r2SCAN+rVV10 gives rhombohedral Ga₃AlP₂Sb₂ [R3m, no. 160] (-2.4% [11-20] uniaxial strain) a volume of 24 Å³ per atom.